K2PdAs [Cmcm, #63] was studied in r2SCAN+rVV10, where its density equals 3.97 g/cm³, its energy above competing phases equals -13 meV/atom, its cohesive energy equals 2.82 eV/atom and its states at Fermi level equals 0.35 per eV per atom. Within DFT-r2SCAN, NaGeTaO5 [C2/c, #15] is found to have a density of 5.77 g/cm³, an energy above competing phases of -10 meV/atom and a cohesive energy of 5.89 eV/atom. ErNb4C5 [C2/m, #12] was studied in DFT-r2SCAN, where its density equals 8.38 g/cm³, its energy above competing phases equals 11 meV/atom and its states at Fermi level equals 0.34 per eV per atom. Within DFT-r2SCAN, KOCN [P-3m1, #164] is found to have a density of 1.71 g/cm³ and a cohesive energy of 5.09 eV/atom. CaSc2P2 [I4/mmm] was studied in DFT-r2SCAN, where its density equals 2.72 g/cm³, its energy above competing phases equals 89 meV/atom, its cohesive energy equals 4.69 eV/atom and its states at Fermi level equals 0.70 per eV per atom. Na3VS4 [P-421c, #114] was studied in r2SCAN+rVV10, where its density equals 2.41 g/cm³, its energy above competing phases equals 19 meV/atom and its cohesive energy equals 3.80 eV/atom. Within DFT-r2SCAN, CaZn5 [P6/mmm, #191] is found to have a density of 5.97 g/cm³, an energy above competing phases of -20 meV/atom, a cohesive energy of 1.84 eV/atom and a states at Fermi level of 0.31 per eV per atom. TlLa2IO8 [C2/m, #12] was studied in DFT-r2SCAN, where its density equals 6.71 g/cm³, its energy above competing phases equals 69 meV/atom and its cohesive energy equals 4.71 eV/atom.